First-principles data

We ran DFT-r2SCAN on InNbS2 in P-6m2 and found that its wavelength (dip in reflectance) is 680 nm and its reflectance (dip in reflectance) is 29 %.
When La3ScGa2 in Ibam is calculated with DFT-r2SCAN (remark: metallic, and in good metals electrons carry most of the heat), the bulk over shear modulus is 2.44, the longitudinal sound speed is 3.53 km/s, the transverse sound speed is 1.82 km/s, the mean sound speed is 2.04 km/s, the Debye temperature is 197 K and the minimum lattice thermal conductivity is 0.42 W/(m K).
We ran DFT-r2SCAN on Y2RuIrGa in Imm2 (remark: metallic, and in good metals electrons carry most of the heat) and found that its bulk over shear modulus is 3.32, its longitudinal sound speed is 4.43 km/s, its transverse sound speed is 2.05 km/s, its mean sound speed is 2.31 km/s, its Debye temperature is 254 K and its minimum lattice thermal conductivity is 0.64 W/(m K).
When Pd4AgAu4 in I4/mmm is calculated with DFT-r2SCAN, the nearest neighbours (Pd–Pd) is 2.77 Å, the nearest neighbours (Au–Au) is 2.82 Å and the nearest neighbours (Ag–Au) is 2.86 Å.
We ran DFT-r2SCAN on Pb2MgO5 in Cmcm and found that its computed least direct gap is 1.02 eV and its computed band gap with spin-orbit coupling is 0.74 eV.
We ran DFT-r2SCAN on Fe8Sn2B3 in Pmmn and found that its states at the Fermi level per eV per atom of its element (Fe 3d) is 0.64, its states at the Fermi level per eV per atom of its element (Sn 5s) is 0.037, its states at the Fermi level per eV per atom of its element (Sn 5p) is 0.20 and its states at the Fermi level per eV per atom of its element (B 2p) is 0.13.
We ran r2SCAN+rVV10 on TaSbSe4 in C2/m and found that its elastic constant (C46) is -14.0 GPa.
We ran DFT-r2SCAN on MgCd3O4 in P-43m and found that its mean Bader charge (Mg) is 1.74 e, its mean Bader charge (Cd) is 1.18 e and its mean Bader charge (O) is -1.32 e.
We ran DFT-r2SCAN on Ti6NiSn2 in P-62m and found that its volume is 17.6 Å³ per atom.
When HgNiPaSe3 in P-1 is calculated with r2SCAN+rVV10, the computed least direct gap is 0.39 eV and the computed band gap with spin-orbit coupling is 0.29 eV.
We ran DFT-r2SCAN on Ca6Au2Sn7 in C2/m and found that its resistivity times mean free path along worst axis is 223 ×10⁻¹⁶ Ω m².
We ran DFT-r2SCAN on Ca3Cu3(AsO4)4 in P21/c and found that its electron density of states mass is 9.3 m_e, its effective density of conduction states at 300 K is 7.1e+20 per cm³, its distance to the next conduction band of its spin is 0.00 eV, its distance to the conduction bottom of the other spin is 0.02 eV, its hole mass is 8.0 m_e and its hole density of states mass is 6.5 m_e.